Calculations on BaNb$_2$O$_6$ (space group P$\bar{3}$) with DFT (r2SCAN) yield a bulk modulus of 90 GPa, a modulus of rigidity of 37 GPa and an elastic modulus of 97 GPa.
With DFT (r2SCAN), we obtain for Li$_2$Zr$_5$Se$_8$ (space group C2/m) a cell volume per atom of 21.1 A^3/atom.